Computed values

Tc3Al on amorphous ZrO2
functional: r²SCAN with HSE06 band edges
remark: a learned potential made the glass; doubtful
Schottky barrier to the valence band: 3.874 eV

Fddd TiGe2(111) on Pnma BaCu2S2(001)
functional: r²SCAN+rVV10
remark: this method failed a lab check: work of separation
work of separation W$_{sep}$: 1.50 J m-2

R-3 Te$_4$O$_9$(0001) with a R32 Ni$_3$S$_2$(21-31) overlayer
functional: r²SCAN+rVV10
smallest cross-interface atomic separation: 2.89 angstrom
interface dipole Δ: 0.14 eV

H as an interstitial at the interface of Au(001) on GaAs(001), 1.56×10¹⁴ per cm²
functional: HSE
remark: a lone dopant may differ; an idealized interface; the same calculation in r2SCAN failed its lab check on Si and Ge
energy to transfer the dopant from the GaAs interior to the interface: -1.65 eV
interface segregation energy E$_{seg}$ with respect to bulk Au: -0.52 eV
E(solute in Au) − E(solute in GaAs): -1.14 eV